Simulation summary

Formula, System, Theory, Remark, Result
amorphous SiO2 surface bearing 4.1 OH groups per nm², "MoO2Cl2 adsorbed on a full inhibitor layer of trimethoxy(phenyl)silane (bound by SiPh(OMe)3 + H* → SiC8H11O2* + CH4O; 2.1 per nm²), less one molecule per cell,, 1.45 nm² periodic slab model", transition-state theory on HSE06-D3(BJ)//r2SCAN+rVV10, not checked against measurements; one patch of a glass that a learned potential made; the reference layer relaxed to a lower form; the slab has a lower form; with estimated vibrations, activation energy for molecular desorption from the Arrhenius equation at 400 °C 1.08 eV; log10 k_des (k_des in s⁻¹) for desorption of the intact molecule at 250 °C 7.2; log10 k_des (k_des in s⁻¹) for desorption of the intact molecule at 400 °C 9.6; log10 k_des (k_des in s⁻¹) for desorption of the intact molecule at 550 °C 11.1
bare molybdenum(110), "bis(ethylcyclopentadienyl)ruthenium adsorbed on a full inhibitor layer of pyridine (bound by pyridine → C5H4N* + ½ H2; 4.6 per nm²), less one molecule per cell,, 1.54 nm² periodic slab model", transition-state theory on rev-vdW-DF2//r2SCAN+rVV10, not checked against measurements; with estimated vibrations, activation energy for molecular desorption from the Arrhenius equation at 250 °C 0.69 eV; log10 k_des (k_des in s⁻¹) for desorption of the intact molecule at 150 °C 10.0; log10 k_des (k_des in s⁻¹) for desorption of the intact molecule at 250 °C 11.6; log10 k_des (k_des in s⁻¹) for desorption of the intact molecule at 350 °C 12.7
amorphous HfO2 surface bearing 6.7 OH groups per nm², "dimethylbis(methylcyclopentadienyl)hafnium adsorbed on a full inhibitor layer of (dimethylamino)trimethylsilane (bound by SiMe3(NMe2) + H* → SiC3H9* + C2H7N; 2.5 per nm²), 1.19 nm² periodic slab model", transition-state theory on HSE06-D3(BJ)//r2SCAN+rVV10, not checked against measurements; one patch of a glass that a learned potential made; with estimated vibrations, activation energy for molecular desorption from the Arrhenius equation at 250 °C 0.78 eV; log10 k_des (k_des in s⁻¹) for desorption of the intact molecule at 150 °C 9.0; log10 k_des (k_des in s⁻¹) for desorption of the intact molecule at 250 °C 10.8; log10 k_des (k_des in s⁻¹) for desorption of the intact molecule at 350 °C 12.0
bare tungsten(110), "MoOCl4 adsorbed on a full inhibitor layer of trimethoxy(propyl)silane (bound by Si(nPr)(OMe)3 → SiC5H13O2* + CH2O* + ½ H2; 2.0 per nm²), 1.48 nm² periodic slab model", transition-state theory on rev-vdW-DF2//r2SCAN+rVV10, "not checked against measurements; each molecule is taken to wait as the bound ion; the adsorbed precursor is ionized, so this holds only at about one per cell; with estimated vibrations", activation energy for molecular desorption from the Arrhenius equation at 400 °C 2.33 eV; log10 k_des (k_des in s⁻¹) for desorption of the intact molecule at 250 °C -5.9; log10 k_des (k_des in s⁻¹) for desorption of the intact molecule at 400 °C -0.8; log10 k_des (k_des in s⁻¹) for desorption of the intact molecule at 550 °C 2.3
a-Si3N4 slab terminated by NH2 (4.3 nm⁻²) and NH (4.3 nm⁻²), "(cyclopentadienyl)tris(dimethylamido)hafnium adsorbed on a full inhibitor layer of CF3COOH (bound by CF3COOH + NH2* → C2O2F3* + NH3; 3.4 per nm²), less one molecule per cell,, 1.16 nm² periodic slab model", transition-state theory on rev-vdW-DF2//r2SCAN+rVV10, not checked against measurements; one patch of a glass that a learned potential made; the slab has a lower form; with estimated vibrations, activation energy for molecular desorption from the Arrhenius equation at 250 °C 0.77 eV; log10 k_des (k_des in s⁻¹) for desorption of the intact molecule at 150 °C 9.9; log10 k_des (k_des in s⁻¹) for desorption of the intact molecule at 250 °C 11.6; log10 k_des (k_des in s⁻¹) for desorption of the intact molecule at 350 °C 12.8
amorphous Al2O3 surface bearing 7.2 OH groups per nm², "Mo(CO)6 adsorbed on a full inhibitor layer of (dimethylamino)trimethylsilane (bound by SiMe3(NMe2) + H* → SiC3H9* + C2H7N; 2.7 per nm²), 1.11 nm² periodic slab model", transition-state theory on rev-vdW-DF2//r2SCAN+rVV10, not checked against measurements; one patch of a glass that a learned potential made; the slab has a lower form; with estimated vibrations, activation energy for molecular desorption from the Arrhenius equation at 250 °C 0.42 eV; log10 k_des (k_des in s⁻¹) for desorption of the intact molecule at 150 °C 11.4; log10 k_des (k_des in s⁻¹) for desorption of the intact molecule at 250 °C 12.4; log10 k_des (k_des in s⁻¹) for desorption of the intact molecule at 350 °C 13.0
bare copper(111), "diethyl sulfide adsorbed, 0.88 nm² periodic slab model", transition-state theory on rev-vdW-DF2//r2SCAN+rVV10, this method missed its lab check on desorption, activation energy for molecular desorption from the Arrhenius equation at 250 °C 0.86 eV; log10 k_des (k_des in s⁻¹) for desorption of the intact molecule at 150 °C 6.3; log10 k_des (k_des in s⁻¹) for desorption of the intact molecule at 250 °C 8.3; log10 k_des (k_des in s⁻¹) for desorption of the intact molecule at 350 °C 9.6; log10 k_des (k_des in s⁻¹) for desorption of the intact molecule at 450 °C 10.5
bare Ru(0001), "(cyclopentadienyl)tris(dimethylamido)hafnium adsorbed on a full inhibitor layer of butylamine (bound by BuNH2 → C4H10N* + ½ H2; 2.5 per nm²), less one molecule per cell,, 1.57 nm² cell", transition-state theory on rev-vdW-DF2//r2SCAN+rVV10, not checked against measurements; with estimated vibrations, activation energy for molecular desorption from the Arrhenius equation at 250 °C 1.80 eV; log10 k_des (k_des in s⁻¹) for desorption of the intact molecule at 150 °C 2.3; log10 k_des (k_des in s⁻¹) for desorption of the intact molecule at 250 °C 6.5; log10 k_des (k_des in s⁻¹) for desorption of the intact molecule at 350 °C 9.2